First-principles data

WC predicts that the lithium rhodium scandium oxide Li$_2$RhScO$_4$ [P$\bar{3}$m1] has a mean electron mass of 1.01 electron masses.

PBEsol predicts that KSrZrNbO$_6$ [P4/nmm] ((001)-plane biaxial strain: +1.5%) (remark: doubtful) has a mean electron mass of 0.43 electron masses.